Computed values

Compound & Symmetry & System & Theory & Remark & Result \\
\hline
In-Ga-Zn oxide (amorphous, 2:1:3 metal atomic ratio) & - & O atom (neighbours Ga at 1.82 Å (which has 4 O), Zn at 1.99 Å (4 O), Zn at 2.04 Å (5 O), Zn at 2.23 Å (5 O)), melt-quench model no. 5, without defects & r²SCAN & not checked against measurements; a learned potential made the glass & initial-state O 1s binding-energy shift (relative to its element's mean in the defect-free film) 0.27 eV \\
PtAl2 & Fm-3m, #225 & vanadium on the Pt site, chemical potentials bounded by the elemental phases or spontaneous vacancy formation, competing compounds not considered & RPBE on r2SCAN geometries & not checked against measurements & solution energy (Pt-rich, V from bulk V) 4.32 eV; solution energy (Al-rich, V from bulk V) 1.68 eV \\
TiSi2O6 in the amorphous state & - & one Ar atom, at one cell's bottleneck, in a ring of 3 Ti, 4 Si and 7 O atoms, centred 2.19 Å from the nearest atom of the undisturbed glass, closest contact Ar to O 2.59 Å & r2SCAN+rVV10 & a learned potential made the glass & length of the hop over the barrier 6.6 Å; largest net move of an atom of the glass in the hop over the barrier 0.8 Å; barrier of that single hop from its shallower side (at coarser settings) 1.09 eV; barrier of that single hop from its deeper side (at coarser settings) 1.23 eV \\
substitutional H on an O site in amorphous indium scandium oxide (In/Sc = 5/1) & - & averaged across sites, EF at the CBM, relative to half the O2 and half the H2 energies & HSE & a learned potential made the glass; not checked against measurements & formation energy (charge +1) 3.18 eV \\
C on Si's site near the interface of nitrided SiO2 on the polar faces of 4H-SiC & - & 5.8 Å into 4H-SiC from interface 1, Si face (0001) of 4H-SiC against nitrided SiO2 & HISS & one site in one model; shallow levels aren't counted & stable charge with the Fermi level at the VBM of 4H-SiC 1 e; stable charge with the Fermi level at the CBM of 4H-SiC 0.00 e \\
cubic SrTiO3 & Pm-3m, #221 & K(i) & DD-RSH-CAM & a lower state may be missing; this method missed its lab check & highest stable charge 1 e; lowest stable charge 0.00 e \\
In2O3 in the amorphous state & - & one H2 molecule, at one cell's bottleneck, in a ring of 4 In and 4 O atoms, centred 1.74 Å from the nearest atom of the undisturbed glass, closest contact H to O 1.67 Å & transition-state theory on r2SCAN+rVV10 & not checked against measurements; a learned potential made the glass; bonds of the glass change; for the intact gas, which may also react with the glass; uncertain by an order of magnitude or more; a real film may be far more permeable & log10 of the permeability in mol/(m s Pa) (that cell's, dilute gas, 25 °C) -50.0; log10 of the permeability in mol/(m s Pa) (that cell's, dilute gas, 200 °C) -36.6; log10 of the permeability in mol/(m s Pa) (that cell's, dilute gas, 400 °C) -29.8 \\
aqueous-phase F⁻ + SiH3-SiH3 step cleaving the Si-Si bond (cluster representation of silicon) & - & with 4 extra explicit water molecules and 1 M etchant, via an associative route & DLPNO-CCSD(T)/CBS//B3LYP-D4 plus ωB97M-V/SMD solvation & this method missed its lab check; the change with temperature is unreliable; rough, as its top isn't a saddle & log10 of the Eyring rate per bond in s⁻¹ (80 °C, 1 mol/L of etchant) -1.6 \\